monoclinic ZrO2 (P21/c), Ru on Zr's site, charge +1, spin 3/2, about C1 symmetry, nucleus: O with 1 Ru at 2.04 Å and 3 Zr at 2.21 to 2.51 Å, 2.04 Å from the atom with the most spin
functional: r²SCAN on HSE06 geometries
quadrupole coupling eQVzz/h of ¹⁷O: -3.49 MHz
net spin on the atom (in its Voronoi cell): 0.113 electrons